Computed values

hydroxylated α-Al₂O₃(0001) (15.3 bridging OH/nm²), band of the bend of OH bonded to two Al (the 3rd highest in wavenumber of 4 such; 4 modes per cell) at the reacting site after the step O-H* + O-MoF5* → (O)2MoF4* + HF (earlier: MoF6 binds at O-H and loses F as HF), 1.4 nm² cell by r2SCAN+rVV10 (remark: such values missed their lab check in r2SCAN+rVV10; the product may have lower forms) => harmonic wavenumber (intensity-weighted mean) 822 cm-1, harmonic wavenumber with D in place of H 701 cm-1
fluorinated β-Ga₂O₃(010) with 11.6 F/nm², reaction Ga* + 3 F* + PMe3(g) → Ga vacancy + GaF3(PMe3)(g) at a top Ga atom (originally bonded to 3 F and 2 O), 1.37 nm² cell by r2SCAN+rVV10 (remark: not checked against measurements; the surface is metastable, as it has a lower form) => overall reaction energy per atom removed 3.12 eV
In₂O₃ with an amorphous structure, O atom (bonded to 4 In at 2.03 to 2.31 Å), defect-free, quenched sample 2 by LAK on r2SCAN geometries (remark: such values missed their lab check; a learned potential made the glass) => quadrupole coupling C_Q of ¹⁷O 1.90 MHz
osmium in P6₃/mmc, averaged over orientations, single crystal with fully diffuse surfaces by PBEsol + a Boltzmann size-effect model => thin-film resistivity at 295 K (5 nm thick) 12.6 μΩ cm, thin-film resistivity at 295 K (10 nm thick) 9.78 μΩ cm, thin-film resistivity at 295 K (20 nm thick) 8.30 μΩ cm, thin-film resistivity at 295 K (50 nm thick) 7.45 μΩ cm
GaEt3 adsorbed on amorphous InGaZnO4 with 6.9 OH per nm², coverage 0.86 per nm², intact by ωB97M-V//r2SCAN+rVV10 (remark: not checked against measurements; one small patch, and a learned potential made the glass; the surface is metastable, as it has a lower form) => adsorption energy (negative if bound) -1.54 eV
bare Ru(0001) versus amorphous SiO2 with 4.1 OH per nm², initial uptake of MoCl5 after the inhibitor bis(dimethylamino)dimethylsilane (100 Pa; a layer with a one-molecule gap in each cell wherever it stays), precursor at 10 Pa by transition-state theory on rev-vdW-DF2//r2SCAN+rVV10 (no better than guessing on published processes) (remark: this method missed its lab check on sticking probabilities; first steps on ideal surfaces, not a film's selectivity; one patch of a glass that a learned potential made; the slab has a lower form; this approach missed its lab check on selectivity; uptake on Ru(0001) is rough) => log10 of the uptake rate on Ru(0001) over that on SiO2 (250 °C) 6.9
AsH₃ on NH₂/H-terminated Si(100)-(2×1), one of each per dimer, with the NH₂ groups all on one side of the dimer row, coverage 0.85 per nm², intact by ωB97M-V//r2SCAN+rVV10 (remark: not checked against measurements) => adsorption energy (negative if bound) -0.23 eV
L12 scandium trialuminide, (111) top surface, current along [10-1], single crystal with fully diffuse surfaces by r2SCAN + a Boltzmann size-effect model (remark: not checked against measurements; its bulk resistivity comes from a calculation that missed its lab check) => square-wire resistivity at 295 K (5 nm wide) 27.2 μΩ cm, square-wire resistivity at 295 K (10 nm wide) 17.0 μΩ cm, square-wire resistivity at 295 K (20 nm wide) 11.7 μΩ cm
gas-phase reaction ZnMe(CH2tBu) → ZnMe + CH2tBu by ωB97M-V//PBE0-D3(BJ) (remark: this method missed its lab check) => bond dissociation enthalpy at 298 K 295.2 kJ/mol, Gibbs energy of reaction at 298 K and 1 bar 245 kJ/mol, Gibbs energy of reaction at 500 K and 1 bar 208 kJ/mol, Gibbs energy of reaction at 700 K and 1 bar 171 kJ/mol
HfO₂:Ce (Pca2₁, Ce on 6.25% of cation sites), clamped to the polar phase's (111) plane at +3% biaxial strain, in its own lowest orientation, one quasi-random Hf30Ce2O64 cell by r2SCAN+rVV10 => effective coordination number of Ce 6.6, mean bond length of Ce 2.274 Å, effective coordination number of Hf 6.5, mean bond length of Hf 2.143 Å, effective coordination number of O 3.3, mean bond length of O 2.150 Å
bare monoclinic HfO2(-111), ordered monolayer of the sulfonic acid C10H5F17O3S (R-SO3H → RSO3* + H*, R = 1H,1H,2H,2H-perfluorodecyl, H* on a surface anion), 2.29 molecules per nm², 1 per cell by rev-vdW-DF2 => number of gauche bonds in the tails 0 per cell, mean number of bonds to the surface 2 per molecule, mean bond length from the molecule's O to the surface's Hf 2.23 Å
N-doped SiGe (F-43m, 7.3×10²⁰ cm⁻³, 3.12% of Ge sites substituted), ordered alloy, periodic array of neutral dopants, at the undoped r2SCAN lattice, site symmetry 3m, no spin-orbit coupling by TASK on r2SCAN geometries (remark: not checked against measurements) => magnetic moment per dopant 1 μB, magnetic moment on N 0.05 μB, magnetic moment on N's neighbors 0.29 μB
wurtzite zinc monoxide in P6₃mc, V_{Zn}–Cu_{Zn}, charge +1, spin 2, about C1 symmetry, nucleus: O with 1 Cu at 1.82 Å and 2 Zn at 1.95 Å, 1.82 Å from the atom with the most spin by HSE06 hybrid DFT (remark: the ground state is unsure; sensitive to the k-mesh) => isotropic ¹⁷O hyperfine coupling a -8.81 MHz, axial ¹⁷O hyperfine coupling b (A∥ = a + 2b) -14.2 MHz, quadrupole coupling eQVzz/h of ¹⁷O -5.41 MHz, field-gradient asymmetry η 0.67, net spin on the atom (in its Voronoi cell) 0.412 electrons, net s spin on the atom (in its PAW sphere) 0.007 electrons
amorphous Ta₂O₅ film surface with an areal OH density of 4.7/nm², reaction O-H* + MoCl5 → O-MoCl4* + HCl at a full inhibitor layer of butanethiol (bound by BuSH + OH* → C4H9S* + H2O; 3.1 per nm²), 1.27 nm² cell by HSE06-D3(BJ)//r2SCAN+rVV10 (remark: not checked against measurements; from a constrained structure, not a true saddle; one patch of a glass that a learned potential made; other bonds change too; the reference layer relaxed to a lower form; the slab has a lower form) => transition-state energy (relative to the separated reactants) -0.98 eV, shift of the transition-state energy by the inhibitor (inhibited less uninhibited surface, each at its best site) 1.47 eV
copper dialuminide in I4/mcm, suspended 0.96 nm diameter [001]-oriented nanowire, 24 atoms per repeat, as Al16Cu8, 300 K, current along the wire by PBEsol on rescaled r2SCAN geometries (remark: not checked against measurements; partly reconstructed from the ideal cut; very sensitive to the Fermi level) => ballistic conductance (Fermi level shifted by -0.2 eV) 4.27 G₀, ballistic conductance (Fermi level shifted by -0.1 eV) 5.68 G₀, ballistic conductance (Fermi level shifted by +0.1 eV) 2.28 G₀, ballistic conductance (Fermi level shifted by +0.2 eV) 3.06 G₀
nitrogen vacancy near the interface of silicon (001) with Si₃N₄, 3.7 Å into the amorphous Si3N4 from interface 1, at a site bonded to 3 Si by HSE06 hybrid DFT (remark: one site in one model) => net spin moment (charge state 0) 1 μB, shortest distance across the vacancy, Si-Si (charge state 0) 2.48 Å, largest Hirshfeld spin of one atom, on Si (charge state 0) 0.32 μB
vacancy of S beside a vacancy of S in free-standing monolayer PdS2 (pentagonal) by dielectric-dependent range-separated hybrid r2SCAN => most stable charge with Fermi level in mid gap 0.00 e, highest stable charge 1 e, lowest stable charge -1 e
O vacancy (V_O) in an MIM stack of monoclinic ZrO₂(010) with TiN(001) electrodes, 5.5 more O atoms/nm², 2.0 Å from the electrode's outer plane at interface 2, at a site bonded to 1 Ti + 2 Zr, 9.2×10¹³ per cm² by r2SCAN meta-GGA (remark: one site in one model; the defect moves or rebonds away from this site; includes a wider rearrangement of the stack; not checked against measurements) => formation energy at the electrode's Fermi level (against O2 molecules) 2.78 eV, scavenging energy to move this site's O into the electrode (negative if favourable) (on an inner site of the electrode's N, which is pushed towards the interface or into it) 1.92 eV, scavenging energy to move this site's O into the electrode (negative if favourable) (in a vacancy of N that the electrode already has) -2.07 eV, energy to move this site's O to the nearer interface (negative if favourable) 0.91 eV
scandium at the Σ5 [001](210) symmetrical tilt grain boundary in fcc iridium, substituting for Ir, 6.05 solute atoms per nm² by r2SCAN + Landauer transport (remark: this method missed its lab check on pure metals' clean boundaries; may not be converged) => specific resistance added to the clean boundary's 0.477 fΩ m², specific resistance 0.933 fΩ m², mean electron reflection probability 65.7 %, Landauer conductance per area 0.7041 ×10¹⁵ S/m²
wurtzite AlN with Sc on 27.1% of the cation sites, (0001) film at 0% biaxial strain, one quasi-random Al35Sc13N48 cell, single domain by r2SCAN meta-GGA (remark: not checked against measurements) => piezoelectric constant d33,f of a clamped film (along its normal) 8.86 pm/V
Mo/O/Mo sandwich with bcc (110) leads and an O coverage of 14.2 atoms/nm², listed from the bottom up, close-packed rows parallel by r2SCAN meta-GGA (remark: this method missed its lab check; an idealized interface) => work of separation (at the weakest cut) 1.75 J/m²
gas-phase reaction PtCpMe3 → PtCpMe2 + Me by a collision-limit estimate on CCSD(T)//PBE0-D3(BJ) (remark: not checked against measurements) => log10 of an upper bound on the high-pressure rate constant in s⁻¹ (200 °C) -6.1, log10 of an upper bound on the high-pressure rate constant in s⁻¹ (300 °C) -1.8, log10 of an upper bound on the high-pressure rate constant in s⁻¹ (400 °C) 1.2
cubic yttrium(III) oxide in Ia-3, substitutional vanadium impurity at the Y site, on the 24d site with 6 O neighbours at a mean 2.28 Å by r2SCAN meta-GGA => local moment on the V atom (charge -1, in its PAW sphere) 2.58 μB
antipolar o-ZrO₂ (Pbca) with Ge substituted at 6.25% of the cation sites, clamped to the polar phase's (111) plane at -3% biaxial strain, in its own lowest orientation, one quasi-random Zr30Ge2O64 cell by DFT (PBEsol) (remark: not checked against measurements) => shortest edge of the pseudocubic cell 4.966 Å, middle edge of the pseudocubic cell 5.011 Å, longest edge of the pseudocubic cell 5.188 Å